Calculated properties

crystal, space group, case, theory, remark, result
Hf3P4Ti, -, "(11-20)-oriented slab, about 7 Å thick, with Sb for the outermost P", HSEsol, -, density of states within about 0.2 eV of the Fermi energy 0.426 states/eV per atom
Fe3Ni7Pt2, #123, "neutral Pt-on-Ni antisite defect (next to 4 Fe, 4 Ni and 4 Pt), 48-atom cell, from the pure elements", PET-OMat-S (machine-learned potential), -, formation enthalpy 0.0 eV
Co2Hf3Zn3, #189, -, HSE06, -, density of states within about 0.2 eV of the Fermi energy 0.494 states/eV per atom
GaAl4P4As, Cm, "(010) surface, 7.8 Å film", HSE06, -, ionization potential 6.1 eV
(010) K2O5S2 surface, #11, 12.3 Å film, r2SCAN+rVV10, -, specific surface energy 0.4 J/m2
Al2Se5, #12, "2D sheet, 4 layers", rVV10, -, reciprocal of the direction-averaged inverse hole effective mass 0.625 m_e
FeRuScZr, #216, -, PBEsol, -, cell volume per atom 16 Å³/atom
Np2NSb, R-3m, "(11-20) surface, 5.0 Å film", LDA, doubtful: the result may have an error that comes from the set-up or the analysis, maximum site-projected spin moment 3.041 μ_B
(101) AlBaFSi surface, #129, 11.5 Å film, SCAN+rVV10, -, E_vac − E_CBM 3.8 eV
TiPd4Al3, R-3m, "(11-20) surface, 8.7 Å film", r2SCAN+SOC, -, density of states within about 0.2 eV of the Fermi energy 0.543 states/eV per atom
Mn2CoAl, F-43m, "Ga substituting for Mn (next to 4 Co and 4 Mn), 1 in 16", r2SCAN+rVV10, -, net spin magnetization integrated over the cell 60 μ_B; maximum site-projected spin moment 3.628 μ_B
KNaMnH6, F-43m, -, vdW-DF-cx+SOC, -, maximum site-projected spin moment 3.044 μ_B; maximum absolute m_orb over all atomic sites 0.001 μ_B
C2Ca2Ni, #164, -, PBEsol, -, cell volume per atom 17 Å³/atom
LaPt2Zn2, #139, -, HSE06, -, calculated bandgap energy 0.0 eV
niobium diselenide, #194, "S substituting for Se (site 2 of 2), 1 in 32", MS0, doubtful: it includes the strain energy of another functional's geometry, ΔE_sub -0.5 eV
(010) Ga2In4Sr3 surface, #12, 4.9 Å film, PBEsol, -, vacuum work function 3.3 eV